interface between LaGa2 and CdS (0001) by r2SCAN with HSE06 band edges (remark: this method failed its lab check) -> n-type Schottky barrier -0.81 eV, p-type Schottky barrier 2.98 eV
interface between Hf2Pd and AlGaN2 (10-10) by r2SCAN with HSE06 band edges (remark: this method failed its lab check) -> n-type Schottky barrier 1.03 eV, p-type Schottky barrier 3.15 eV
hexagonal Zr (0001)/tetragonal CuAlSe2 (101) by r2SCAN+rVV10 with HSE06 band edges (remark: this method failed a lab check: a barrier's change between two metals on one substrate) -> n-type Schottky barrier 0.62 eV, p-type Schottky barrier 1.69 eV
film of a-Ge0.9Zr0.1O2 on 4H-SiC by r2SCAN with hybrid band edges (remark: a learned potential made the glass; this method failed a lab check: barrier for electrons) -> electron tunneling barrier 0.234 eV
hexagonal LaCu2 (10-11)/cubic ZnSe (110) by r2SCAN+rVV10 with HSE06 band edges (remark: this method failed a lab check: a barrier's change between two metals on one substrate) -> n-type Schottky barrier 0.76 eV, p-type Schottky barrier 1.58 eV
Cu (001)–ZrO2-ended BaZrO3 (001) (cubic perovskite type) interface by r2SCAN+rVV10 with HSE06 band edges -> n-type Schottky barrier 1.43 eV
amorphous Y0.9Nb0.1O0.97N0.42 on GaN by r2SCAN with hybrid band edges (remark: a learned potential made the glass; this method failed a lab check: barrier for electrons) -> electron tunneling barrier 1.059 eV
film of a-Tm2O3 on InP by r2SCAN with hybrid band edges (remark: a learned potential made the glass; this method failed its lab check; 4f levels left out) -> electron tunneling barrier 2.398 eV, hole tunneling barrier 1.93 eV
hexagonal AlTi4N3 (0001)/rhombohedral MgAl2Se4 (0001) by r2SCAN+rVV10 with HSE06 band edges (remark: this method failed a lab check: a barrier's change between two metals on one substrate) -> n-type Schottky barrier 0.18 eV, p-type Schottky barrier 1.78 eV
interface between Er3Si5 and 3C-SiC (110) by r2SCAN with HSE06 band edges (remark: this method failed its lab check; 4f levels left out) -> n-type Schottky barrier 0.68 eV, p-type Schottky barrier 1.54 eV
hexagonal Ru (0001)/cubic Tl2PtCl6 (111) by r2SCAN+rVV10 with HSE06 band edges (remark: this method failed a lab check: a barrier's change between two metals on one substrate) -> n-type Schottky barrier 0.25 eV, p-type Schottky barrier 2.31 eV
interface between CaGe and Cd2SeTe (110) by r2SCAN with HSE06 band edges (remark: this method failed its lab check) -> n-type Schottky barrier -0.46 eV, p-type Schottky barrier 1.56 eV
interface between W and Ge (111) by r2SCAN with HSE06 band edges -> n-type Schottky barrier 0.58 eV, p-type Schottky barrier 0.08 eV [expt.: W on Ge: Schottky barrier for electrons 0.48 eV (300 K, n-type; average where reported values spread)]
CaMg2 on ZnO(10-10) by r2SCAN with HSE06 band edges (remark: this method failed its lab check) -> n-type Schottky barrier -0.07 eV, p-type Schottky barrier 2.57 eV
PdS2 monolayer/W (111) by r2SCAN+rVV10 with HSE06 band edges (remark: the sheet didn't stay whole; this method failed a lab check: a barrier's change between two contacts, against spectra) -> n-type Schottky barrier 1.188 eV, p-type Schottky barrier 1.049 eV
hexagonal Pd2Si (10-10)/hexagonal GaS (0001) by r2SCAN+rVV10 with HSE06 band edges (remark: this method failed a lab check: a barrier's change between two metals on one substrate) -> n-type Schottky barrier 0.35 eV, p-type Schottky barrier 1.93 eV